## reaction Ru(Me-amd)* + O* → Ru* + CH3NC(CH3)(O)NCH3* on Ru(10-15), Me-amd: N,N'-dimethylacetamidinate
harmonic transition-state theory on r²SCAN+rVV10//rev-vdW-DF2 results
remark: the same calculation in rev-vdW-DF2 missed its lab check on barriers; the saddle has no imaginary mode on a rigid slab; the saddle is only one stage's, and another may be higher; the barrier may be too low, as DFT didn't follow the whole path; DFT didn't follow the whole path
200 °C forward rate constant per site at unit coverages, log10(k/s⁻¹): -16.4
300 °C forward rate constant per site at unit coverages, log10(k/s⁻¹): -11.5
400 °C forward rate constant per site at unit coverages, log10(k/s⁻¹): -8.0
log10 of the reverse rate constant in s⁻¹ at 300 °C, per site at unit coverages: 0.7

## reaction MoCpCl* → Mo(Cp)* + Cl* on Mo(110)
harmonic transition-state theory on rev-vdW-DF2 results
remark: this method missed its lab check on barriers
log10 of the rate constant of the forward reaction in s⁻¹ at 200 °C: 8.8
log10 of the rate constant of the forward reaction in s⁻¹ at 300 °C: 9.6
log10 of the rate constant of the forward reaction in s⁻¹ at 400 °C: 10.1
log10 of the reverse rate constant in s⁻¹ at 300 °C, per site at unit coverages: 10.2